Computed values

Ga5AlAs4Sb2 [Pmm2], neutral Al-on-As antisite (Al_{As}) (site 1 of 4), 24-atom host supercell; DFT-HSE06; calculated maximum bandgap in the neighbourhood of the Fermi energy 0.642 eV; calculated energy separation between the highest filled and lowest empty states 0.000 eV
La3ZnCd2Ga9 [F222]; DFT-r2SCAN; density of states N(E) averaged over approximately EF ± 0.4 eV 0.292 states/eV per atom; E_mix (ref. LaZnGa3 and LaCdGa3, both I-4m2) 1.105 meV atom⁻¹
Pd4Au5 [I4/mmm], (100) surface plane, 8.5 Å slab; DFT-HSE06; calculated band gap 0.00 eV
W [Im-3m]; r²SCAN+rVV10; density of states N(E) averaged over approximately EF ± 0.4 eV 0.473 states/eV per atom
Hf3Pd2Al3 [P-62m]; mBEEF; density of states N(E) averaged over approximately EF ± 0.4 eV 0.545 states/eV per atom
Ta4V3Rh [P4/mmm], substitutional W impurity at the Ta site (W_{Ta}), 1 out of 16; HISS; density of states N(E) averaged over approximately EF ± 0.4 eV 0.766 states/eV per atom
Ca3IrAl3Si2, (10-10) thin film, approximately 12 Å thick, indexed in the ordered unit cell, with Mg on the outermost Ca sites; DFT-r2SCAN; work function Φ 4.07 eV
TiS2 [I41/amd]; DFT-PBEsol; calculated energy separation between the highest filled and lowest empty states 0.000 eV
lanthanum(III) tungstate [C2/c], substitutional Bi impurity at the W site (Bi_{W}) (4-fold site), 1 out of 6; DFT-r2SCAN; lattice parameter a 7.978 Å; b lattice parameter 11.81 Å; c lattice constant 11.60 Å; average distance from the dopant site to its 4 nearest neighbors 2.011 Å; relative change in volume per atom 0.272 %
BaMgS2 [Pmmn]; PET-OMat-S (machine-learned potential); mean atomic volume 25.9 A^3/atom
ordered CaSe0.25Te0.75 [Cmmm]; MACE-MPA-0 (machine-learned potential); compression modulus 38 GPa
MnIr3Al2 [P-3m1], (10-10) surface plane, 14.7 Å slab; SCAN+rVV10; density of states N(E) averaged over approximately EF ± 0.2 eV 0.367 states/eV per atom; spin polarisation near the Fermi level 33.13 %; largest single-site spin moment (m_max) 3.657 Bohr magnetons
Ir3Pt [P4/mmm], neutral missing Ir atom (v_{Ir}) (next to 12 Ir), 48-atom host supercell; HSE12; density of states N(E) averaged over approximately EF ± 0.4 eV 0.740 states/eV per atom
La2Cu3AuAs4 [C222]; DFT-PBEsol; density of states N(E) averaged over approximately EF ± 0.4 eV 0.242 states/eV per atom
ScZrIn [P63/mmc], substitutional Zn impurity at the In site (Zn_{In}), 1 out of 12; DFT-r2SCAN; lattice parameter a 5.019 Å; c lattice constant 6.157 Å; relative change in volume per atom -0.733 %
NiO [Fm-3m]; r²SCAN+rVV10 (remark: not the ground state); largest single-site spin moment (m_max) 1.698 Bohr magnetons [experiment: ordered moment = 1.93 μB (for Ni)]
La3SO3 [R-3], neutral interstitial Cu atom (Cu_{i}), supercell size: 28 atoms, reference: pure elements; r²SCAN+D3(BJ) (remark: doubtful: the run may have ended in a false, metastable or unconverged electronic or spin state); ΔEf 0.99 eV
ScCoC2 [P4/nmm]; HISS; mean atomic volume 9.8 A^3/atom
RaBiO2I [Cmcm]; DFT-r2SCAN; formation energy -2.01 eV/atom
Ca2Ir2In [P4/mbm], (100) surface plane, 13.7 Å slab; HSE12s; density of states N(E) averaged over approximately EF ± 0.2 eV 0.341 states/eV per atom
Sc4BBi2 [I4/mmm], Sb substituting for Bi, 1 in 10; DFT-r2SCAN; density of states N(E) averaged over approximately EF ± 0.4 eV 0.590 states/eV per atom
ordered Sr0.8Ca0.2S [I4/mmm]; DFT-PBEsol; formation energy -2.20 eV/atom
LiNbO2 [P63/mmc], Co substituting for Nb, 25% Co; AM05 (remark: doubtful: the moment doesn't fit the electron count, so bands are partly filled on this k-mesh); total spin magnetic moment of the cell 3.728 Bohr magnetons; largest single-site spin moment (m_max) 2.752 Bohr magnetons
CaLaAgSe3 [P21/m], neutral missing Se atom (v_{Se}) (next to 1 Ag), supercell size: 24 atoms, reference: pure elements; optB88-vdW; ΔEf 3.17 eV